Q: What does r2SCAN+rVV10 give for the reaction OMe* → H2C=O* + H* (ligand's decomposition on a metal; following MeOH → OMe* + H) on clean (111) surface of Rh (0.99 nm² cell) (remark: r2SCAN+rVV10's magnetism here may be an artefact)?
A: The net charge of the reacting C atom from Bader analysis of the transition state is 0.50 e, the net charge of the reacting O atom from Bader analysis of the transition state is -1.01 e and the net charge of the reacting H atom from Bader analysis of the transition state is 0.01 e.

Task: estimate the r2SCAN+rVV10 result for the reaction SiH2(g) + CH3* → CH2(SiH3)* (insertion in a surface bond) at a surface Si atom on otherwise hydrogen-terminated 4H-SiC(11-20) surface (a neighbouring C bears H, 1.07 nm² cell) (remark: charges from the smooth valence density).
Answer: atoms-in-molecules (Bader) charge on the reacting carbon in the activated complex -0.93 e, atoms-in-molecules (Bader) charge on the reacting hydrogen in the activated complex -0.34 e and atoms-in-molecules (Bader) charge on the reacting silicon in the activated complex 1.73 e

Q: What does r2SCAN+rVV10 give for the reaction OMe* → H2C=O* + H* (ligand's decomposition on a metal; following MeOH → OMe* + H) on bare Co(0001) (0.84 nm² cell)?
A: The net charge of the reacting C atom from Bader analysis of the transition state is 0.50 e, the net charge of the reacting O atom from Bader analysis of the transition state is -1.15 e and the net charge of the reacting H atom from Bader analysis of the transition state is -0.12 e.

Q: What does r2SCAN+rVV10 give for the reaction AsH3(g) + CH3* → AsH2* + CH4(g) (exchange with a surface group; the molecule's H atom bonds to the surface group's C atom, and the rest of the molecule stays on the surface) at a surface Al atom on otherwise bare AlAs(110) (a neighbouring As bears H, 1.36 nm² cell)?
A: The net charge of the reacting C atom from Bader analysis of the transition state is -0.69 e, the net charge of the reacting As atom from Bader analysis of the transition state is 0.02 e and the net charge of the reacting H atom from Bader analysis of the transition state is 0.19 e.

Q: What does r2SCAN+rVV10 give for the reaction O-Si(OEt)3* + O3 → O-Si(OEt)2(OCHMe-OOOH)* (oxidant's insertion; following O-H* + Si(OEt)4 → O-Si(OEt)3* + EtOH; the grafted Si is bonded to one O of the surface) on SiO2(101) surface (α-cristobalite) bearing 4.9 OH/nm² as single silanols (1.63 nm² cell)?
A: The net charge of the reacting C atom from Bader analysis of the transition state is 0.51 e and the net charge of the reacting H atom from Bader analysis of the transition state is 0.32 e.